Calculated properties

With DFT-HSE06, we obtain for the (110) surface of CdSn4Te5 in I4 (7.0 Å film) a theoretical band-gap energy of 0.95 eV.

Calculations on the (11-20) surface of MgTi2C in R-3m (6.1 Å film) with r2SCAN+D3(BJ) yield a theoretical band-gap energy of 0.00 eV.